Computed values

At the a learned potential (on structures that it relaxed and DFT didn't) level, ordered Mg₀.₅Cd₀.₅Te (P4̄m2) (ion: Mg, by: vacancy, directions: 1) shows a migration barrier for Mg by vacancies along the easiest path, by a learned potential of 1.00 eV.
According to a learned potential (on structures that it relaxed and DFT didn't), magnesium tetraboride (Pnma) (ion: Mg, by: vacancy, directions: 1) has a migration barrier for Mg by vacancies along the easiest path, by a learned potential of 0.54 eV.